Computed values

When SiH3 adsorbed on Si-terminated C54-TiSi2(111) precovered with 6.6 I per nm² (1.36 nm² cell) is calculated with rev-vdW-DF2 (remark: the surface itself rearranges), the shortest bond from adsorbate Si to surface Si is 2.42 Å, the shortest bond from adsorbate Si to surface Ti is 2.83 Å, the shortest bond from adsorbate H to surface Ti is 1.88 Å and the longest Si-H bond length within the adsorbate is 1.58 Å.
When an O atom (bonded to 1 In and 2 Zn; 3.07 Å from the defect) at an O vacancy holding one H (charge -1; as H on metal; the missing O was bonded to 1 In and 2 Zn; nearest metals Zn at 1.7 Å, In at 1.9 Å, Zn at 2.0 Å, Zn at 3.1 Å and Zn at 3.4 Å) in amorphous ternary oxide containing indium and zinc in a mole ratio of 1 to 1 is calculated with r2SCAN (remark: not checked against measurements; a learned potential made the glass; it may ionize in a larger cell; metals trap two of the electrons, and in HSE06 such forms are almost never as stable as charge +1; without the cell's charged background, about 0.2 eV higher per unit of positive charge; with the core hole its sign may differ), the initial-state O 1s binding-energy shift (relative to its element's mean in the defect-free film) is 0.04 eV and the initial-state O 1s binding-energy shift (relative to the same atom without the defect) is 0.08 eV.